Computed values

Tm4ZrN5 (I4/m), (001) surface
functional: DFT-r2SCAN
electron work function: 1.94 eV

Zr4CuAl(332) surface (I422, #97)
functional: DFT-r2SCAN
electron work function: 3.93 eV

Sc2SnP (P63/mmc), (10-10) surface
functional: DFT-r2SCAN
electron work function: 3.66 eV

Dy2Hg3(001) surface (I4/mmm, #139)
functional: DFT-r2SCAN
electron work function: 4.35 eV

Hf3MoZn2 (P-3m1), (11-22) surface
functional: DFT-r2SCAN
electron work function: 3.69 eV

HfSi (Cmcm), (111) surface
functional: DFT-r2SCAN
electron work function: 4.21 eV

Sc5CS4(001) surface (I4/m, #87)
functional: DFT-r2SCAN
electron work function: 2.75 eV

Mn2Pd5Zn(110) surface (Cmmm, #65)
functional: DFT-r2SCAN
electron work function: 4.40 eV

PrRhIn4(150) surface (Cmcm, #63)
functional: r2SCAN+rVV10
electron work function: 3.95 eV

Sc2CoGa8(112) surface (P4/mmm, #123), non-spin-polarized
functional: DFT-r2SCAN
electron work function: 4.20 eV

Zr2PtSi2(112) surface (C2/m, #12)
functional: DFT-r2SCAN
electron work function: 4.48 eV

LaIr2O6(0001) surface (P-31m, #162)
functional: DFT-r2SCAN
electron work function: 4.92 eV